First-principles data

* ordered Cd0.75Zn0.25O (#31), missing cadmium atom, Wyckoff 2a (0, 0.16, 0), at the chemical potential limit that most favors the defect: r²SCAN with HSE06 band edges (remark: further charges may be stable) formation energy with Fermi level in mid gap 4.31 eV
* CdZnTe (25.7% Cd) (#216), statistically disordered mixed crystal: r²SCAN+rVV10 mean nearest neighbour distances (Cd–Te) 2.80 Å, mean nearest neighbour distances (Zn–Te) 2.64 Å
* B6P (boron subphosphide) (#166), (10-11) surface plane, P termination above B, from the bulk band edges: r²SCAN ionization potential 6.8 eV
* CaAcAgTe3 (#11), nitrogen-on-tellurium substitution, 2e site (0.57, 0.25, 0.34): r²SCAN+rVV10 with HSE06 band edges transition level above valence band (+1/-1) 0.24 eV, transition level below conduction band (+1/-1) 1.24 eV
* Mo4O11 (#62): r²SCAN nearest neighbours (Mo–O) 1.75 Å
* PdSO3 (palladium(II) sulfite) (#12): r²SCAN+rVV10 volume 14 Å³ per atom
* ScAlTeO6 (#163), (10-12) surface plane, 2 O termination above 2 O and AlTe: r²SCAN outer atoms move out from slab middle (O) -0.01 Å
* β-dizinc pyrophosphate (#12), sulfur-on-oxygen substitution, lattice site 8j, frac. coords. 0.22 0.15 0.22, grown under conditions where the defect forms most readily: r²SCAN with HSE06 band edges (remark: further charges may be stable) formation energy with Fermi level in mid gap 1.36 eV
* Sc3GaO6 (R-3), Zr on Sc's site: DD-RSH-CAM (remark: further charges may be stable) transition level above valence band (+1/0) 6.65 eV, transition level below conduction band (+1/0) 1.17 eV
* YTi0.5Fe0.5O3 (Pnma), random alloy: HSE calculated band gap 1.7 eV
* Sr6ScRu2O12 (#12), (110) surface plane, half a plane of O termination above Sr, O and ScO: r²SCAN work function 3.2 eV
* Sc2Fe3Si (P63/mmc), (10-12) surface, ending in Sc over 2 Fe, Sc and Fe: r²SCAN work function 3.3 eV
* CsNO2 (caesium nitrite) (#152), chlorine-on-oxygen substitution, chemical potential limit: equilibrium with host decomposition phases: r²SCAN with HSE06 band edges (remark: further charges may be stable) formation energy with Fermi level in mid gap 3.07 eV
* Ca2MnPt3 (R-3m), (10-11) surface, ending in Pt over Ca and, on the other side, ending in Ca over MnPt2: r²SCAN mean surface energy 1.33 J/m², mean tensile surface stress averaged over directions 1.7 N/m
* ordered Mg0.4Zn0.6Se0.2S0.8 (#119), missing magnesium atom: DD-RSH-CAM (remark: further charges may be stable) transition level above valence band (0/-1) 1.77 eV, transition level below conduction band (0/-1) 2.48 eV, transition level above valence band (-1/-2) 2.15 eV, transition level below conduction band (-1/-2) 2.11 eV
* ilmenite-type zinc metatitanate (#148), (10-14) surface plane, O termination above 2 O: r²SCAN surface energy 0.9 J/m²
* LiRuIn2 (#225), (100) surface plane, 2 In termination above LiRu and, on the other side, LiRu termination above 2 In: r²SCAN mean surface energy 1.46 J/m², mean tensile surface stress averaged over directions 0.9 N/m
* YAlGe (#63), (010) surface plane, Y termination above Ge: r²SCAN tensile surface stress averaged over directions 0.8 N/m
* TiSnO4 (#109), missing tin atom: r²SCAN with HSE06 band edges (remark: further charges may be stable) transition level above valence band (+1/-4) 1.26 eV, transition level below conduction band (+1/-4) 2.17 eV
* chalcopyrite BeSnAs2, lithium-on-beryllium substitution, in the growth regime where the defect forms most readily: r²SCAN with HSE06 band edges formation energy with Fermi level in mid gap 0.43 eV
* Ce3B2N4 (Immm), (011) surface, ending in half a plane of Ce over N: r²SCAN outer atoms move out from slab middle (Ce) -0.09 Å
* Li2Nd2Ge3 (#63), (010) surface plane, half a plane of Nd termination above 2 Li: r²SCAN work function 2.8 eV
* Ce2O2Te (I4/mmm), (101) surface, ending in half a plane of Te over O: r²SCAN surface energy 0.8 J/m²
* Ga7BN8 (#8), missing nitrogen atom, 4b (0.08, 0.28, 0.53): HSE (remark: further charges may be stable) emission width at 300 K (electron capture at charge +2) 0.60 eV